| compound | case | method | remark | transition level above valence band of amorphous In2O3 (+2/+1) [eV] | transition level above valence band of amorphous In2O3 (+2/0) [eV] |
|---|---|---|---|---|---|
| an O vacancy with added S near the interface of amorphous HfO2 on amorphous In2O3 | 2.0 Å into the amorphous HfO2 from interface 1 | HSE06 | one site in one model; one charge is only metastable; includes a wider rearrangement of the stack; this method missed its lab check | 3.35 | 2.55 |